DFT results

AlMe3 adsorbed on chlorinated rutile TiO2(110), with 2.6 terminal Cl and 2.6 bridging Cl per nm², coverage 0.87 per nm², reacted: split into AlCH3 (on Cl and O) and C2H6 (unbound), 2 Al-C bonds opened and 1 C-C bond formed | rev-vdW-DF2//r2SCAN+rVV10 (remark: not checked against measurements; electrons probably enter the slab's conduction band, so it's sensitive to the cell and method; depends on the slab's thickness; counts from the monomer, though the vapour can be largely dimers; other products may be lower) | ΔE_ads, reactive, from the gas phase (exothermic < 0): -3.28 eV